DFT results

Within r²SCAN molecular dynamics, one impact of a neutral 15 eV He atom on clean W(100) (incident along the normal, on a line that passes 0.35 Å from W 1.5 Å below the top and 1.87 Å from W 3.1 Å below the top, slab at 0 K) (remark: not checked against measurements; one trajectory, not a mean) is found to have a kinetic energy retained by the reflected helium of 13.49 eV, an E$_{out}$/E$_{in}$ for reflected He of 89.9 %, an off-normal exit angle of the reflected He projectile of 26 degrees and a lab-frame scattering angle of reflected He w.r.t. its incident direction of 154 degrees.